DFT results

Q: What does HSE06 give for a (10-10) film of Y3RhGa3Sn2 (about 12 Å thick (on the ordered crystal's own axes), with Si for the outermost Sn)?
A: The density of states within about 0.2 eV of the Fermi level is 0.266 states/eV per atom.

Task: estimate the AM05 result for the neutral point defect V_S (next to 4 Cd) in cubic CdZnS2 [F-43m, no. 216] (pure-element reservoirs, 32-atom supercell) (remark: doubtful: it includes the strain energy of another functional's geometry).
Answer: defect formation energy 2.0 eV

Task: estimate the BEEF-vdW result for the (100) surface of Na2InGaSe4 [I-4] (16.8 Å film).
Answer: ionization potential 5.7 eV

Task: estimate the r²SCAN result for a trigonal GaSiO3(11-20) slab [P-31m, no. 162] (7.0 Å thin film).
Answer: ionization potential 7.6 eV

Task: estimate the r²SCAN+rVV10 result for a tetragonal YTi2Co3(1 1 0) slab [P4/mmm, no. 123] (6.3 Å thin film).
Answer: work function 3.8 eV

Q: What does r²SCAN+D3(BJ) give for a sheet of HfSn2Se6 [R-3] (1 layer)?
A: The electron affinity is 5.7 eV.

Q: What does r²SCAN give for cubic In3GaP4 [Pm-3m, no. 221]?
A: The volume is 20 Å³ per atom.

Q: What does BEEF-vdW give for the (001) surface of ZrNiSi2 [Cmcm] (3.8 Å film) (remark: doubtful: it includes the strain energy of another functional's geometry)?
A: The surface energy is 1.6 J/m².

Task: estimate the r²SCAN result for the point defect Au_Fe (site 2 of 3) in tetragonal Fe7Ni [I4/mmm, no. 139] (1/28 substitution).
Answer: density of states within about 0.4 eV of the Fermi level 0.618 states/eV per atom, spin polarisation near the Fermi level -57.06 %, net spin moment of the cell 78.34 μB and largest spin moment on one atom 2.995 μB

Task: estimate the HSE12s result for the (11-20) surface of Pt2NiSi4 [R-3m] (9.4 Å film).
Answer: work function 5.0 eV

Task: estimate the HSE06 result for the neutral point defect V_W in monoclinic WTiSiGe3 [C2, no. 5] (pure-element reservoirs, 36-atom supercell) (remark: doubtful: it includes the strain energy of another functional's geometry).
Answer: defect formation energy 1.6 eV

Q: What does r²SCAN+rVV10 give for monoclinic PdSiS2Se [C2/m, no. 12]?
A: The lattice constant a is 14.19 Å, the lattice constant b is 3.437 Å and the lattice constant c is 9.353 Å.

Q: What does r²SCAN give for a monoclinic NbPt2Pd6(0 0 1) slab [C2/m, no. 12] (11.8 Å thin film)?
A: The surface energy is 1.6 J/m².

Task: estimate the rev-vdW-DF2 result for the point defect Y_Sr in monoclinic SrSc2Te4 [P21/m, no. 11] (1/4 substitution).
Answer: calculated gap between filled and empty levels 0.000 eV

Q: What does r²SCAN give for a neutral Zn vacancy (site 4 of 5) in Sr2Zn7Al [P-4m2] (30-atom cell)?
A: The density of states within about 0.4 eV of the Fermi level is 0.460 states/eV per atom.

Task: estimate the HSE06 result for the point defect Zn_Cu (site 2 of 2) in hexagonal SrCu [P63/mmc, no. 194] (1/16 substitution).
Answer: substitution energy -0.2 eV